We ran DFT (PBEsol) on CaIn (space group I4/mmm) and found that its unit-cell parameter a is 7.251 angstrom, its c-axis length is 8.308 angstrom, its mass density is 4.710 g/cm3, its average nearest-neighbor distance ⟨d_NN⟩ is 3.246 angstrom and its smallest interatomic separation is 3.185 angstrom. When a neutral missing K atom in KMgAs (space group P4/nmm) (periodic cell with 24 atoms) is calculated with DFT (PBE), the mean outward NN displacement Δr around the defect is -0.013 angstrom and the maximum host-atom displacement is 0.166 angstrom. When Ga15Ge2As10Sb3 (space group Cm) (pair in the close arrangement) is calculated with DFT-LDA, the unit-cell parameter a is 7.017 angstrom, the b-axis lattice constant is 12.17 angstrom, the c-axis length is 16.54 angstrom and the shortest Ge···Ge pair distance d_min is 3.896 angstrom. When a 2D form of 3R-GaSe (2 layers thick) is calculated with PBE0@PBE, the VBM depth below vacuum is 6.21 eV. As measured, GaSe (phase not stated) has an ionisation energy of 5.4 eV. When a neutral N interstitial in MnS (space group R-3m) (28-atom cell) is calculated with PBE+U, the net spin magnetization integrated over the cell is 1 Bohr magnetons and the maximum site-projected spin moment is 4.456 Bohr magnetons. When the (110) surface of BN (space group F-43m) (3.8 Å film) is calculated with r2SCAN meta-GGA, the surface energy per unit area is 3.24 J m⁻². We ran r2SCAN meta-GGA on the (100) surface of Ti3CN2 (space group C2/m) (4.5 Å film) and found that its work function Φ is 3.74 eV. We ran PBE+D3 on a (111)-oriented vacancy-ordered double perovskite Cs2SnCl6 surface (space group Fm-3m) (6.0 Å thin film) and found that its E_vac − E_CBM is 4.02 eV. When a neutral C vacancy in TiNbCN (space group R3m) (28-atom cell, from the pure elements) is calculated with DFT (PBEsol), the E_form is 0.92 eV. When CuAg3Br4 (space group P-43m) is calculated with DFT (PBEsol), the B_0 is 40 GPa. When a (110)-oriented PtSn4-type IrSn4 surface (5.6 Å thin film) is calculated with WC (remark: doubtful: it includes the strain energy of another functional's geometry), the surface energy per unit area is 0.68 J m⁻². When InGaP2 (space group P3m1) is calculated with DFT (PBEsol), the ΔH_f is -0.27 eV per atom. We ran DFT (PBE) on the (10-10) surface of SiC (space group P63/mmc) (9.9 Å film) and found that its surface energy per unit area is 2.98 J m⁻². When SiC (hexagonal, P63mc) is measured, the mean surface energy is 3 J/m². When a (001)-oriented gamma′-Cu3Al surface (4.6 Å thin film) is calculated with r2SCAN meta-GGA, the work function Φ is 4.78 eV. We ran PBE+D3(BJ) on a Bi-for-S substitution in Li2S (space group Immm) (+3.6% biaxial strain in the (110) plane, 1/8 doping) and found that its net spin magnetization integrated over the cell is 0.910 Bohr magnetons and its maximum site-projected spin moment is 0.312 Bohr magnetons. We ran SevenNet-0 (machine-learned potential) on Si3Ge3N8 (space group R-3m) and found that its atomic volume is 9.3 Å³/atom. When a (11-20)-oriented AlBNAs surface (space group R3m) (8.1 Å thin film) is calculated with HSE06@PBE, the calculated smallest valence-to-conduction band gap at the same k-point is 1.606 eV. When a (100)-oriented WMoSi4 surface (space group C2/m) (3.9 Å thin film) is calculated with DFT (PBEsol) (remark: doubtful: it includes the strain energy of another functional's geometry), the surface energy per unit area is 2.63 J m⁻². We ran DFT (PBE) on the (111) surface of AuCu3-type ScIn3 (space group Pm-3m) (12.9 Å film) and found that its DOS within ~0.2 eV of E_F is 0.546 states/eV per atom. When PdCoPt3Ni3 (space group P-4m2) is calculated with DFT (PBEsol), the unit-cell parameter a is 3.717 angstrom and the c-axis length is 7.412 angstrom. When a (110)-oriented L10 AuCu surface (6.1 Å thin film) is calculated with WC, the work function Φ is 5.11 eV. When Sr2ZrTiO6 (space group P4mm) is calculated with vdW-DF-C09, the ΔH_f is -3.60 eV per atom. We ran DFT (PBE) on YSc4N5 (space group Immm) and found that its unit-cell parameter a is 3.243 angstrom, its b-axis lattice constant is 4.611 angstrom and its c-axis length is 16.26 angstrom. We ran LDA (VWN) on orthorhombic NiGe (space group Pnma) and found that its DOS within ~0.4 eV of E_F is 0.340 states/eV per atom. When Bi4Sb4SeS5Te6 (space group Pm) is calculated with PBE+D3(BJ), the electron effective mass m* is 0.23 m_0. When a Sc-for-Cr substitution in a sheet of GeCrTe3 (site fraction 1/6) is calculated with DFT (PBE), the unit-cell parameter a is 6.926 angstrom, the height difference Δz between the highest and lowest atoms is 3.708 angstrom, the ⟨d⟩ from the doped site to its 6 NNs is 2.949 angstrom and the relative change in area per atom is 0.760 %. When a sheet of InGaSSe (space group R3m) (2 layers) is calculated with PBE+D3(BJ), the calculated smallest valence-to-conduction band gap at the same k-point is 1.224 eV. When Pt2Ni2SiGe3 (space group Pm) is calculated with r2SCAN meta-GGA, the unit-cell parameter a is 5.479 angstrom, the b-axis lattice constant is 3.577 angstrom and the c-axis length is 5.983 angstrom. When the (010) surface of Ca2Ge2Se3Te3 (space group Cm) (7.2 Å film) is calculated with DFT (PBEsol), the average nearest-neighbor distance ⟨d_NN⟩ is 2.654 angstrom, the film thickness (nucleus to nucleus) is 5.987 angstrom and the smallest interatomic separation is 2.427 angstrom. We ran DFT (PBE) on a (010)-oriented TaNbO5 surface (space group P21/m) (5.7 Å thin film) and found that its VBM depth below vacuum is 6.18 eV. When a Nb-for-Mo substitution in MoSiC2 (space group P3m1) (5.56% Nb doping) is calculated with r2SCAN meta-GGA, the DOS within ~0.4 eV of E_F is 0.307 states/eV per atom. We ran DFT (PBE) on a (001)-oriented AgAl3 surface (space group C2/m) (4.8 Å thin film) and found that its DOS within ~0.2 eV of E_F is 0.385 states/eV per atom.